AgLaRu2Ge2 (P4mm) by rMS-RPBEl → atomic volume 19.2 Å³ per atom
GeMgO4Zn2 (Pmm2), in the unit cell of MgSnZn2O4 by r²SCAN+rVV10 (remark: without LO-TO splitting) → highest-frequency Γ mode without LO–TO splitting 590 cm^-1